DFT results

| compound | space group | system | functional | result |
|---|---|---|---|---|
| Sc₂ZrO₅ | Pnma | - | G0W0 with spin-orbit coupling | calculated Eg 4.92 eV |
| Ba3NiO4 | R3c | (0001) surface | DFT (r2SCAN) | specific surface energy 0.59 J/m² |
| FeSi-type RuSi | - | - | r2SCAN with the gap of HSE06, with independent particles | maximum principal long-wavelength index of refraction 5.20; Wemple–DiDomenico oscillator energy 1.6 eV |
| Ag2ZnSnTe4 | I-4 | temperature: 900, bands: hse06 | Boltzmann transport at a constant relaxation time (r2SCAN's bands fitted to HSE06's, with spin-orbit coupling) | undoped Seebeck coefficient at 900 K -133 μV/K |
| KCuZnTe₂ | I4̄m2 | - | hybrid DFT (HSE06) | calculated Eg (direct) 2.04 eV; calculated SOC-corrected band gap 1.73 eV |
| RbOs₂O₆ | Fd3̄m | wavelength: 633, thickness: 10 | PBEsol, from the optical spectrum | ħω_p (Drude) 2.48 eV |
| CaLa4Si3O13 | P63 | - | Meep, on r2SCAN with the gap of HSE06 | zone efficiency of a planar lens at 365 nm 42.3 % |
| Cd₄OSe₃ | P4̄3m | - | DFT (r2SCAN) | V/N 25.1 Å³/atom |
| Sc₄RhTe | Pnma | - | r2SCAN+rVV10, with independent particles | film extinction coefficient at 193 nm 2.12; film refractive index at 193 nm 1.41 |
| SrLa2Te4 | I-42d | (112) surface | r2SCAN+rVV10 | specific surface energy 0.65 J/m² |
| La4Pt3Te | Cmcm | - | r2SCAN+rVV10 | density 9.69 g/cm^3; energy relative to competing phases 54 meV/atom; atomization energy per atom 6.06 eV atom⁻¹; total DOS at the Fermi energy 0.70 per eV per atom |
| Hg₂TiO₄ | P4₃22 | - | hybrid DFT (HSE06) | magnetization M 0.00 μB/atom |
| AlZr₄N₃(101̄0) | P6₃/mmc | - | DFT (r2SCAN) | specific surface energy 1.78 J/m² |
| Ca₃Ag₂Ga₉ | Immm | - | DFT (r2SCAN) | V/N 19.2 Å³/atom |
| NaY₂RuO₆ | P2₁/c | - | time-dependent r2SCAN | TDDFT principal electron energy-loss peak position 36.0 eV |
| AgMg₂InS₄ | Cm | - | r2SCAN+rVV10 | V/N 23.3 Å³/atom |
| Ni₃AlO₆ | R3 | - | r2SCAN+U | magnetization M 0.30 μB/atom |
| HfZr₂C₂(101̄) | C2/m | - | DFT (r2SCAN) | specific surface energy 1.96 J/m² |
| Ca₂MnTiO₅ | Ima2 | - | r2SCAN+U | E_form -3.05 eV atom⁻¹ |
| Na4NiO4 | P-1 | - | r2SCAN+U, at 300 K with vibrations | V(300 K) from r2SCAN+U including phonons 13.70 Å³/atom |
| Cr2GaC | P63/mmc | (0001) surface | DFT (r2SCAN) | specific surface energy 2.07 J/m² |
| SrNiF₄ | Cmc2₁ | - | harmonic phonons (r2SCAN+U, with PBEsol+U's Born charges) | minimum Γ-point optical phonon frequency using r2SCAN with a Hubbard U correction (imaginary modes negative) 60 1/cm; r2SCAN+U wavenumber of the highest optical mode at Γ excluding the non-analytical term 508 1/cm; r2SCAN+U frequency of the lowest cell-doubling zone-boundary phonon (imaginary modes listed as negative) -36 1/cm; imaginary soft-mode frequency from r2SCAN with a Hubbard U correction (most negative value, 0 if none) -36 1/cm; upper limit of the r²SCAN+U phonon spectrum 536 1/cm |
| Mg₂Sn₃O₈ | P6₃mc | - | hybrid DFT (HSE06) | κL along the highest-κL direction (BTE, HSE06, 300 K) 13.66 W/m-K |
| HgCd₂S₃ | Cc | - | a model fitted to full electron-phonon transport (PBEsol, on bands fitted to HSE06's) | peak thermoelectric power factor for electron doping 4.7 μW/(cm K²) |
| Al₂CS | I4̄2d | - | HSE06, on the structure from r2SCAN, of the electrons alone, at long wavelengths | HSE06 refractive index 2.423; HSE06 birefringence 0.060 |
| CsTiO(AsO4) | Pna21 | - | hybrid DFT (HSE06) | calculated Eg 4.96 eV |
| AgCd₂InS₄ | Cm | - | Boltzmann equation in the hybrid HSE06 | κC/(κP + κC) at 300 K (phonon BTE, HSE06) 4.21 %; max/min LTC anisotropy at 300 K (DFT-HSE06 + BTE) 1.36; smallest eigenvalue of κ_lat (HSE06, phonon BTE, T = 300 K) 1.95 W/m-K; HSE06 average phonon linewidth-to-frequency ratio at 300 K 2.4 %; direction-averaged lattice thermal conductivity κ_lat at 300 K from the HSE06 phonon BTE 2.22 W/m-K |
| Ti₂AlSi₃ | Amm2 | - | DFT (r2SCAN) | r2SCAN electron-phonon resistivity at 300 K in the lowest-resistivity direction, including any SOC correction 12.99 μΩ-cm |
| Ga₂SiS | I4̄2d | - | hybrid DFT (HSE06) | Nv*K* (electrons, HSE06) 3.9; HSE06 conduction-band effective mass in the light-mass direction 0.36 m₀; HSE06 electron effective mass along the heaviest direction 0.53 m₀; minimum vertical separation between the two lowest conduction bands near the CBM (HSE06) 0.00 eV; assured n-type complexity factor calculated with the HSE06 hybrid functional 1.9; assured electron DOS mass mde calculated with the HSE06 hybrid functional 0.59 m₀ |
| Cu₂SiTe₃ | Cc | - | strained cells' stresses (r2SCAN) | longitudinal modulus used as AMSET input 96 GPa |
| CsCr(SO₄)₂ | C2/m | - | r2SCAN+U | bulk modulus B 39 GPa |
| HfTa₂Te₆ | C2/m | - | r2SCAN+rVV10 | E_form -0.58 eV atom⁻¹ |